Crystal	Space group	System	Functional	Remark	Surface energy [J m-2]
CaNiCN	P4/nmm	(100) surface, 8.6 Å film	LDA	doubtful: it includes the strain energy of another functional's geometry	1.7
rhombohedral Mg₃Zr₂ (0001)	R3̄m, no. 166	12.9 Å film	PBEsol	-	2.1
orthorhombic Ta₃W₃Mo₂ (010)	Immm, no. 71	11.3 Å film	r2SCAN	-	3.1
orthorhombic YNiAl₂ (100)	Cmmm, no. 65	6.2 Å film	r2SCAN	-	1.6
orthorhombic Ta₂CN (110)	Cmc2₁, no. 36	4.1 Å film	PET-OMat-S (machine-learned potential)	-	2.5
cubic CaZn (110)	Pm3̄m, no. 221	5.1 Å film	r2SCAN+rVV10	-	0.8
hexagonal NbV₂ (101̄0)	P6₃/mmc, no. 194	4.4 Å film	r2SCAN+SOC	doubtful: it includes the strain energy of another functional's geometry	2.8
Y3Pt2AgIn3	P-62m	(10-10) surface, 6.7 Å film	HSE06	doubtful: it includes the strain energy of another functional's geometry	1.4